Computed values

DFT (PBEsol) gives AuCuPdTi (space group I4̄m2) a density of states within about 0.2 eV of the Fermi level of 0.795 states/eV per atom, a mean Fermi velocity of 2.147 10⁵ m/s, a spin polarisation near the Fermi level of 26.85 %, a shear modulus (Hill average) of 52.33 GPa, a Young's modulus (Hill average) of 143.3 GPa and an elastic constant C11 of 226.8 GPa.

r2SCAN meta-GGA gives Hg₂Mn₃S₂Te₃ (space group R3m) (using the Hg₂Zn₃S₂Te₃ cell parameters) a density of states within about 0.2 eV of the Fermi level of 0.051 states/eV per atom, a spin polarisation near the Fermi level of 50.98 % and a largest spin moment on one atom of 4.501 μB.

DFT-LDA predicts that Ga₂In₂NSb₃ (space group P3m1) has a density of states within about 0.2 eV of the Fermi level of 0.198 states/eV per atom.

DFT (PBEsol) gives Ca₂MgPd₂ (space group Immm) ((001)-plane biaxial strain: +2.4%, cell clamped out of plane) a density of states within about 0.2 eV of the Fermi level of 0.426 states/eV per atom, an energy relative to the unstrained cell of 11.77 meV/atom and a mean in-plane stress, positive in tension of 3.339 GPa.

HSE12s predicts that Ru2HfGe2 (space group I4/mmm) (on the lattice of Co2HfGe2) has a density of states within about 0.2 eV of the Fermi level of 0.442 states/eV per atom.

r2SCAN meta-GGA gives As₃CuHf₂ (space group P4̄m2) (using the CuHf₂Sb₃ cell parameters) a density of states within about 0.2 eV of the Fermi level of 0.375 states/eV per atom.

DFT (PBEsol) predicts that CHfV (space group Fmmm) has a density of states within about 0.2 eV of the Fermi level of 0.645 states/eV per atom, a shear modulus (Hill average) of 117.1 GPa, a Young's modulus (Hill average) of 297.3 GPa, a Drude plasma energy (mean over directions) of 4.195 eV, a resistivity times mean free path, ρλ (mean over directions) of 10.43 10⁻¹⁶ Ω m² and a Poisson's ratio (Hill average) of 0.269.

DFT (PBEsol) gives Ti2TaW5 (space group C2/m) (+3% biaxial strain in the (001) plane) a density of states within about 0.2 eV of the Fermi level of 0.845 states/eV per atom, an energy relative to the unstrained cell of 25.51 meV/atom and a mean in-plane stress, positive in tension of 9.098 GPa.

BLYP predicts that C₃MoTaW (space group P6̄) has a density of states within about 0.2 eV of the Fermi level of 0.388 states/eV per atom.

DFT (PBEsol) gives Mg2TiZn6 (space group P6/mmm) a density of states within about 0.2 eV of the Fermi level of 0.511 states/eV per atom, a shear modulus (Hill average) of 43.34 GPa, a Young's modulus (Hill average) of 110.7 GPa, an elastic constant C11 of 163.4 GPa, an elastic constant C12 of 57.98 GPa and an elastic constant C13 of 44.63 GPa.

optB86b-vdW gives HfPdPtY (space group F4̄3m) a density of states within about 0.2 eV of the Fermi level of 0.816 states/eV per atom and a mean Fermi velocity of 4.753 10⁵ m/s.

DFT-LDA gives Cr7Ge (space group Pm-3) a density of states within about 0.2 eV of the Fermi level of 0.950 states/eV per atom.